Simulation summary

With r2SCAN on r2SCAN+rVV10 geometries, we obtain for the reaction Si-CH3 + H2O → Si-OH + CH4 of one molecule with one Si-CH3 bond in organosilicate glass (SiCOH) with one methyl group to each Si (modelled as Si22C22O33H66) (at one 1.84 Å bond picked as typical, with the attacked Si bonded to 3 O and 1 C, and the leaving C to 3 H and 1 Si at angles of 109°, 111° and 113° to the bond) (remark: the same calculation in r2SCAN+rVV10 missed its lab check on reaction energies; the glass is a bond-switching model) an E_products − E_reactants (free molecule and empty glass as reactants, byproduct removed to the gas phase) of -1.28 eV. Calculations on the reaction Si-O + NH3 → Si-NH2 + H-O of one molecule with one Si-O bond in SiO2 (amorphous) (for one representative 1.61 Å Si–O bond, attacked Si coordinated by 4 O, leaving O by 2 Si, Si–O–Si angle 158°) with rev-vdW-DF2 on r2SCAN+rVV10 geometries (remark: the same calculation in r2SCAN+rVV10 missed its lab check on reaction energies; a learned potential made the glass) yield a product-state energy with the free molecule plus empty glass as the zero of energy (negative = more stable) of 0.98 eV. Calculations on the reaction Ir(cyclo[CCH2CH2CHCHCH2CH2CH])(Cp)* → Ir(Cp)* + cyclo[CCH2CH2CHCHCH2CH2CH]* on Ir(111) with r2SCAN+rVV10//rev-vdW-DF2 (remark: this method puts whole depositions too far uphill) yield a reaction energy at infinite separation of the adsorbed species of 0.13 eV. Calculations on the reaction Hf(NMe2)4 → Hf(NMe2)3* + NMe2* (Hf(NMe2)4 = tetrakis(dimethylamido)hafnium) at a full inhibitor layer of aniline (bound by aniline → C6H6N* + ½ H2; 2.0 per nm²), less one molecule per cell, on clean Co(0001) surface (lateral cell area: 1.47 nm²) with optB88-vdW//r2SCAN+rVV10 (remark: not checked against measurements) yield a reaction energy before product desorption, relative to the separated reactants of -1.84 eV. Calculations on the splitting of Al(CH3)ClF* into AlClF* and CH3* on the Al3Ta(110) surface with aluminum as the outermost layer with RPBE//rev-vdW-DF2 (remark: this method puts whole depositions too far uphill) yield a reaction energy at infinite separation of the adsorbed species of 0.61 eV. With r2SCAN+rVV10, we obtain for the reaction NH2* + imidazole → N2C3H3* + NH3 on a-Si3N4 with an areal density of 4.3 per nm² for NH2 and 4.3 per nm² for NH (lateral cell area: 1.16 nm²) (remark: not checked against measurements; its edge-sharing tetrahedra may be unusually reactive; one patch of a glass that a learned potential made; other bonds change too; the slab has a lower form) a reaction energy before product desorption, relative to the separated reactants of -0.60 eV, a ΔE, separated reactants → separated products of -0.41 eV and a product desorption energy of 0.19 eV. Calculations on the CH3CH* → CH3* + CH* step on the Ni-terminated (100) facet of δ-Ni2Si, indexed with b < a < c with r2SCAN+rVV10//rev-vdW-DF2 (remark: not checked against measurements) yield a reaction energy at infinite separation of the adsorbed species of 0.15 eV. With rev-vdW-DF2, we obtain for the reaction CHCHCHCHCHCHCHCH* + O* → CHCHCHCHCHCHCCH* + OH* on Cu(111) (remark: not checked against measurements) a reaction energy at infinite separation of the adsorbed species of 0.00 eV. Calculations on the reaction Si-H* + PH3 → Si-PH2* + H2 on Si(100)-(2×1):H with one H per dimer atom (lateral cell area: 1.18 nm²) with rev-vdW-DF2//r2SCAN+rVV10 (remark: not checked against measurements) yield a reaction energy before product desorption, relative to the separated reactants of -0.35 eV, a ΔE, separated reactants → separated products of -0.31 eV and a product desorption energy of 0.04 eV. Calculations on the reaction Ir(acac)3* + H* → Ir(acac)2* + Hacac* on Al/Ir-terminated IrAl(110) (Hacac: acetylacetone (enol), acac: acetylacetonate) with RPBE//rev-vdW-DF2 (remark: this method puts whole depositions too far uphill) yield a reaction energy at infinite separation of the adsorbed species of -0.42 eV. With optB88-vdW//rev-vdW-DF2, we obtain for bond scission in SiH2Cl2* yielding SiH2Cl* + Cl* on Si-terminated HfSi(210) (axes chosen so that b < c < a) (remark: not checked against measurements) a reaction energy at infinite separation of the adsorbed species of -0.59 eV. Calculations on the reaction [C4H10O3P]H* + HfCl4 → [C4H10O3P]HfCl3* + HCl at a full inhibitor layer of butylphosphonic acid (bound by BuPO3H2 + OH* → PC4H10O3* + H2O; 3.3 per nm²) on amorphous HfO2 with 6.7 OH per nm² (1.19 nm² cell) with r2SCAN+rVV10 (remark: not checked against measurements; one patch of a glass that a learned potential made) yield a reaction energy before product desorption, relative to the separated reactants of -0.77 eV. With RPBE//rev-vdW-DF2, we obtain for the reaction Al(CH3)2Cl* → Al(CH3)2* + Cl* on Mo(321) (remark: this method puts whole depositions too far uphill) a reaction energy at infinite separation of the adsorbed species of -0.96 eV. Calculations on the reaction CF3C(O)CC(CF3)O* → CF2C(O)CC(CF3)O* + F* on Rh(211) with r2SCAN+rVV10//rev-vdW-DF2 (remark: not checked against measurements; the slab's lower magnetic state isn't used) yield a reaction energy at infinite separation of the adsorbed species of -0.89 eV. With rev-vdW-DF2, we obtain for the fragmentation of surface-bound SiH3SiHSiH3 into surface-bound SiH3SiH and SiH3 on the silicon-terminated (10-11) face of MoSi2 in its hexagonal form (remark: not checked against measurements; the surface itself rearranges) a reaction energy at infinite separation of the adsorbed species of -0.96 eV. Calculations on SiH3N(CH3)2* dissociation to SiH2N(CH3)2* + H* on Si-terminated RhSi(011), a MnP-type structure indexed with b < a < c with r2SCAN+rVV10//rev-vdW-DF2 (remark: not checked against measurements) yield a reaction energy at infinite separation of the adsorbed species of -0.98 eV.